Simulation summary

1. As₃Ca₂Pd₆ in No. 189: HSE06 N(E) within ~0.4 eV of EF 0.227 states/eV per atom
2. Al₃Ti₂Zn in No. 194, neutral Ti monovacancy (V_{Ti}), simulation box of 36 atoms: r²SCAN N(E) within ~0.4 eV of EF 0.563 states/eV per atom